Calculated properties

iridium dioxide (IrO$_{2}$) [P4$_{2}$/mnm], diffusion of interstitial I, at the highest-energy saddle point for 3D diffusion, I coordinated by 5 O and 2 Ir / DFT (r2SCAN) / nearest I–O separation 2.07 Å / nearest I–Ir separation 2.37 Å / separation of the iodine atom from the closest ideal I-neighboring oxygen lattice site 1.50 Å / iodine hopping distance 1.39 Å